| Crystal | Space group | Case | Theory | Remark | Surface energy [J m⁻²] | experiment |
|---|---|---|---|---|---|---|
| AlB$_2$P$_2$Sb | P3m1, trigonal | (11-20) slab, film thickness 5.4 Å | rSCAN | doubtful: it includes the strain energy of another functional's geometry | 0.99 | - |
| Si2CGe | Pmn21 | (100) surface, 10.1 Å film | SevenNet-0 (machine-learned potential) | - | 0.84 | - |
| YNbPd | I4mm, tetragonal | (110) slab, film thickness 6.8 Å | PET-OMat-S (machine-learned potential) | - | 1.02 | - |
| TiN | - | (001) slab, film thickness 6.3 Å | MEAM (force field) | - | 1.79 | - |
| CdZnSe$_2$ | Cm, monoclinic | (010) slab, film thickness 10.3 Å | SevenNet-0 (machine-learned potential) | - | 0.25 | - |
| SrGe2 | P-3m1 | (11-20) surface, 12.5 Å film | WC | doubtful: it includes the strain energy of another functional's geometry | 0.74 | - |
| PdNiGeSi | Pmm2, orthorhombic | (110) slab, film thickness 9.3 Å | PET-OMat-S (machine-learned potential) | - | 0.69 | - |
| Fe5Ni2 | C2/m | (100) surface, 12.2 Å film | PBE | doubtful: it includes the strain energy of another functional's geometry | 2.60 | - |
| MgCd$_3$Te$_4$ | R3m, rhombohedral | (11-20) slab, film thickness 9.2 Å | PBEsol | - | 0.29 | - |
| theta-Al2O3 | C2/m | (001) surface, 22.0 Å film | rigid-ion Morse (force field) | - | 2.47 | Al2O3 (phase not stated): mean surface energy = 0.905 J/m² (face) |
| wurtzite CdO | - | (11-20) slab, film thickness 7.3 Å | r2SCAN+D3(BJ) | doubtful: it includes the strain energy of another functional's geometry | 1.09 | CdO (Fm-3m): mean surface energy = 0.5 J/m² (rough surface enthalpy from heat of dissolution of powder, heat of solution calorimetry) |
| Mg$_2$Ag | I4/mmm, tetragonal | (001) slab, film thickness 10.1 Å | r2SCAN+D3(BJ) | doubtful: it includes the strain energy of another functional's geometry | 1.01 | - |
| NaSnN | P6$_3$mc, hexagonal | (11-20) slab, film thickness 6.6 Å | PBEsol | - | 0.88 | - |
| PdMg$_3$ | Pm-3m, cubic | (111) slab, film thickness 12.0 Å | PBEsol | - | 0.91 | - |
| Co$_2$Sb | P4/nmm, tetragonal | (100) slab, film thickness 7.4 Å | PBEsol | - | 1.54 | - |
| B2 AlNi | Pm-3m, cubic | (110) slab, film thickness 4.1 Å | EAM (force field) | - | 1.88 | - |
| CoN | F-43m | (110) surface, 7.5 Å film | vdW-DF-cx | doubtful: it includes the strain energy of another functional's geometry | 1.68 | - |
| ZrTiC2 | R-3m | (11-20) surface, 6.4 Å film | PBEsol | - | 3.45 | - |
| TiNbRu$_2$ | Fm-3m, cubic | (110) slab, film thickness 4.4 Å | LDA | doubtful: it includes the strain energy of another functional's geometry | 2.44 | - |
| hexagonal GaP | - | (10-10) slab, film thickness 10.1 Å | revPBE+D3 | doubtful: it includes the strain energy of another functional's geometry | 0.91 | GaP (zinc-blende, F-43m): surface energy = 1.9 J/m² ((110) face) |
| CuAl$_3$ | R-3m, rhombohedral | (010) slab, film thickness 7.0 Å | PBE | doubtful: it includes the strain energy of another functional's geometry | 0.98 | - |
| InBPAs | P3m1, trigonal | (11-20) slab, film thickness 3.7 Å | PBEsol | - | 0.35 | - |
| Cd$_5$SSe$_2$Te$_2$ | R3m, rhombohedral | (11-20) slab, film thickness 4.5 Å | PBEsol | doubtful: it includes the strain energy of another functional's geometry | 0.23 | - |
| B2 CoFe | Pm-3m, cubic | (110) slab, film thickness 11.9 Å | PW91 | doubtful: it includes the strain energy of another functional's geometry | 2.23 | - |
| β-Co | - | (001) slab, film thickness 19.0 Å | WC | doubtful: it includes the strain energy of another functional's geometry | 2.94 | Co (Fm-3m): mean surface energy = 1.95 J/m² (solid-vapour, near melting point) |
| WGe$_2$ | I4/mmm, tetragonal | (100) slab, film thickness 5.0 Å | PBE | - | 1.62 | - |
| SrNi$_2$As$_2$ | I4/mmm, tetragonal | (101) slab, film thickness 11.6 Å | MACE-MPA-0 (machine-learned potential) | - | 0.66 | - |
| In3Al2GaP3As3 | Cm | (010) surface, 12.3 Å film | MS2 | doubtful: it includes the strain energy of another functional's geometry | 0.76 | - |
| RhGe | Pnma | (100) surface, 5.7 Å film | MACE-MPA-0 (machine-learned potential) | - | 1.56 | - |
| AlGa$_3$As$_4$ | Cm, monoclinic | (010) slab, film thickness 6.0 Å | PBEsol | doubtful: it includes the strain energy of another functional's geometry | 0.70 | - |
| BaSrNF | R3m, rhombohedral | (11-20) slab, film thickness 3.8 Å | SevenNet-l3i5 (machine-learned potential) | - | 0.40 | - |
| WMoN$_2$ | P6$_3$/mmc, hexagonal | (11-20) slab, film thickness 4.2 Å | PET-OMat-S (machine-learned potential) | - | 2.10 | - |